Computed values

SrCd2Sb2 [P-3m1], (11-20) surface, 9.6 Å film by PBE => ionization potential 3.99 eV
w-BN [No. 186] by HSE06@PBE => calculated band gap 6.59 eV [expt.: BN (hexagonal, P63/mmc): band gap 5.9 eV]
rock-salt CdS, (001)-oriented surface, 13.6 Å thick film by vdW-DF2 => surface energy per unit area 0.44 J m⁻²
B2 MgSc [No. 221], (110)-oriented surface, 10.1 Å thick film by RPBE => vacuum work function 3.65 eV